Simulation summary

At the r2SCAN meta-GGA level, Na2B12H12 (space group P21/c) shows a static k value of 4.4.
According to r2SCAN meta-GGA, SrHf2F10 (space group C2/c) has a static k value of 7.9.
According to r2SCAN and r2SCAN+rVV10, tetragonal ZnIn2Te4 (space group P-42m) has a static k value of 11.9.
According to r2SCAN meta-GGA, monoclinic LaTiTaO6 (space group C2) has a static k value of 25.6. In experiments on LaTiTaO6 (phase not stated), the static permittivity is 24.4 (ceramic, microwave frequency).
At the r2SCAN+U and PBEsol+U level, VO2 (space group P4/ncc) shows a static k value of 14.9. In experiments on VO2 (monoclinic, P21/c), the static permittivity is 30 (low-temperature insulating phase, approximate).
According to r2SCAN and r2SCAN+rVV10, orthorhombic GeTe (space group Pnma) has a static k value of 23.9.
According to r2SCAN meta-GGA, monoclinic IrAsP (space group P21/c) has a static k value of 22.1.
According to r2SCAN meta-GGA, monoclinic MgP2O6 (space group C2/c) has a static k value of 5.7.
According to r2SCAN meta-GGA, CsNaGeF6 (space group Pbcm) has a static k value of 5.8.
According to r2SCAN and r2SCAN+rVV10, rhombohedral Bi2Se3 has a static k value of 57.9. Measurements on it find a static permittivity of 96 (in the basal plane, 298 K, free-carrier (Drude) part separated, infrared reflectance oscillator fit).
At the PBEsol+U level, rhombohedral Sr2RuIrO6 (space group R-3) shows a static k value of 44.9.
According to r2SCAN meta-GGA, CaLu2O4 (space group Cmcm) has a static k value of 20.4.
According to r2SCAN+U and HSE06, Ag2MnF6 (space group P-3) has a static k value of 6.9.
At the PBEsol+U level, monoclinic GdNiO2 (space group C2/m) shows a static k value of 11.7.
At the r2SCAN+rVV10 and PBEsol+U level, orthorhombic BaMgMnTe3 (space group Cmcm) shows a static k value of 15.3.
According to r2SCAN and r2SCAN+rVV10, NH4LiPO3F (space group P21/c) has a static k value of 5.5.
According to r2SCAN and r2SCAN+rVV10, orthorhombic Y2Te3 (space group Fddd) has a static k value of 16.5.
According to r2SCAN meta-GGA, IrSiS (space group P21/c) has a static k value of 16.5.
At the r2SCAN and r2SCAN+rVV10 level, γ-In2Se3 shows a static k value of 12.6. Experiment gives In2Se3 (phase not stated) a static permittivity of 16.68.
According to r2SCAN meta-GGA, rhombohedral Sr2Hf7O16 (space group R-3) has a static k value of 17.9.
At the r2SCAN meta-GGA level, orthorhombic LiLa4CuO8 (space group Cmmm) shows a static k value of 40.6.
According to r2SCAN meta-GGA, CdZn7Se8 (space group F-43m) has a static k value of 9.6.
At the r2SCAN meta-GGA level, monoclinic Nd2Si2O7 (space group P21/c) shows a static k value of 12.4.
At the r2SCAN meta-GGA level, triclinic Er2Zn(SO4)2(TeO3)2 (space group P-1) shows a static k value of 9.3.
At the r2SCAN meta-GGA level, BaBiO2Cl (space group Cmcm) shows a static k value of 12.1.
According to r2SCAN and HSE06, monoclinic ZnMnGa4S8 (space group C2) has a static k value of 8.2.
At the r2SCAN and HSE06 level, trigonal PdSb2O6 (space group P-31m) shows a static k value of 9.6.
At the r2SCAN and HSE06 level, ZnRuTaO6 (space group P42nm) shows a static k value of 34.3.
At the r2SCAN+U and HSE06 level, rhombohedral MnSiF6 (space group R-3) shows a static k value of 5.3.
At the r2SCAN meta-GGA level, thortveitite-type Lu2Si2O7 shows a static k value of 8.5.
At the r2SCAN meta-GGA level, trigonal BaZn2V2O8 (space group P-3) shows a static k value of 8.4.
According to r2SCAN+U and HSE06, MnMoF5 (space group C2/c) has a static k value of 9.0.